First-principles data

Q: What does ωB97M-V//r2SCAN+rVV10 give for the reaction C8H18O3P* + H2O → OctPO3H2 + OH* at a full inhibitor layer of octylphosphonic acid (bound by OctPO3H2 + OH* → PC8H17O3* + H* + H2O; 5.0 per nm²) on a-HfO2 (6.7 OH/nm²) (A = 1.19 nm² per cell) (remark: r2SCAN+rVV10 missed its lab check on layers' densities and losses; one patch of a glass that a learned potential made; other bonds change too)?
A: The reaction energy (from the separated reactants to the adsorbed products) is 0.50 eV, the reaction energy (from the separated reactants to the separated products) is 1.83 eV and the desorption energy of the gaseous product is 1.33 eV.

Q: What does r2SCAN+rVV10 give for the reaction N-[C6H12BO2]* + Hf(NMe2)4 → N-Hf(NMe2)3* + [C6H12BO2]NMe2 (Hf(NMe2)4 = tetrakis(dimethylamido)hafnium) at a full inhibitor layer of pinacolborane (bound by HBpin + H* → BC6H12O2* + H2; 1.7 per nm²) on amorphous Si3N4 with 4.3 NH2 and 4.3 NH per nm² (1.16 nm² cell) (remark: one patch of a glass that a learned potential made; the slab has a lower form)?
A: The reacting B-N distance at the transition state (shorter of two) is 1.50 Å, the reacting B-N distance at the transition state (longer of two) is 2.23 Å, the reacting Hf-N distance at the transition state (shorter of two) is 2.39 Å and the reacting Hf-N distance at the transition state (longer of two) is 2.40 Å.

Q: What does optB88-vdW//r2SCAN+rVV10 give for the reaction [C4H3S]* + Ru(tmm)(CO)3 → [C4H3S]Ru(tmm)(CO)2* + CO (Ru(tmm)(CO)3 = tricarbonyl(trimethylenemethane)ruthenium) at a full inhibitor layer of thiophene (bound by thiophene → C4H3S* + ½ H2; 4.7 per nm²) on bare Cu(111) (1.48 nm² cell) (remark: not checked against measurements; other bonds change too)?
A: The reaction energy (from the separated reactants to the separated products) is 1.52 eV.

Task: estimate the rev-vdW-DF2//r2SCAN+rVV10 result for the reaction O-H* + Zr(NMe2)4 → O-Zr(NMe2)3* + HNMe2 (with further changes of bonds; Zr(NMe2)4 = tetrakis(dimethylamido)zirconium) on TiN(111) surface with a full O monolayer at bulk-continuation N sites, one in three O present as O-H (A = 0.93 nm² per cell) (remark: not checked against measurements; other bonds change too; the gaseous product is hardly bound there).
Answer: reaction energy (from the separated reactants to the adsorbed products) -2.92 eV

Task: estimate the r2SCAN+rVV10 result for the reaction C2H3O2* + N2H4 → AcOH + NHNH2* at a full inhibitor layer of acetic acid (bound by AcOH + OH* → C2H3O2* + H2O; 0.7 per nm²) on SiOCH model surface of methylated a-SiO2 (2.8 Si-CH3/nm², 1.4 OH/nm²) (A = 1.45 nm² per cell) (remark: this method missed its lab check on layers' densities and losses; one patch of a glass that a learned potential made; the slab may have a lower form).
Answer: reaction energy (from the separated reactants to the adsorbed products) -0.08 eV, reaction energy (from the separated reactants to the separated products) 0.42 eV and desorption energy of the gaseous product 0.50 eV

Q: What does r2SCAN+rVV10 give for the reaction Hf(NEtMe)4 → Hf(NEtMe)3* + NEtMe* (Hf(NEtMe)4 = tetrakis(ethylmethylamido)hafnium) on bare WC(0001), W-terminated (A = 0.88 nm² per cell) (remark: crowded by its periodic images)?
A: The Bader charge of the reacting Hf atom at the transition state is 2.15 e and the Bader charge of the reacting N atom at the transition state is -1.22 e.

Q: What does r2SCAN+rVV10 give for the reaction Ru(tmm)(CO)3 → Ru(tmm)(CO)2* + CO* (Ru(tmm)(CO)3 = tricarbonyl(trimethylenemethane)ruthenium) at a full inhibitor layer of trimethoxy(propyl)silane (bound by Si(nPr)(OMe)3 → SiC6H15O3* + ½ H2; 1.4 per nm²) on bare Co(0001) (1.47 nm² cell) (remark: not checked against measurements; from a constrained structure, not a true saddle; the inhibitors move aside, over an unknown barrier)?
A: The transition-state energy (relative to the separated reactants) is -2.02 eV and the shift of the transition-state energy by the inhibitor (inhibited less uninhibited surface, each at its best site) is 0.66 eV.

Task: estimate the transition-state theory on rev-vdW-DF2//r2SCAN+rVV10 result for the reaction [C4H9S]* + W(CO)6 → [C4H9S]W(CO)5* + CO at a full inhibitor layer of butanethiol (bound by BuSH → C4H9S* + ½ H2; 6.1 per nm²) on bare (110) face of tungsten (surface cell area 1.48 nm², p = 10 Pa) (remark: not checked against measurements; a higher saddle may lie on the way; from a constrained structure, not a true saddle; the true top may be higher; with estimated vibrations).
Answer: Arrhenius activation energy of the reaction from the adsorbed state (250 °C) 3.44 eV, log10 of the rate constant of the reaction from the adsorbed state in s⁻¹ (250 °C) -24.4 and log10 of the reaction probability per collision (250 °C) -39.4